First-principles data

compound & theory & remark & bond strength (BDE, 0 K) [eV] \\
\hline
gas-phase dissociation Ni(EtCp)F → NiF + EtCp & ωB97M-V//ωB97X-D3(BJ) & not checked against measurements & 3.51 \\